DFT (r2SCAN) run on Al2PN in #8 finished: a-axis lattice constant = 6.056 Å, b lattice parameter = 10.36 Å, c-axis lattice parameter = 5.588 Å, theoretical density = 2.812 g/cm³, mean distance to the closest neighbouring atom = 2.019 Å, β (conventional cell) = 90.14 degrees
DFT (r2SCAN) run on CuPt3Pd3Co4Fe in #6 (remark: doubtful: the k-mesh, or the interpolation on it, may be too coarse) finished: a-axis lattice constant = 5.456 Å, b lattice parameter = 2.720 Å